* Mg6AlB3S12 (Pm): PBE mixing energy relative to Mg3B2S6 and Mg3Al2S6 in the Pnnm structure 8.887 meV per atom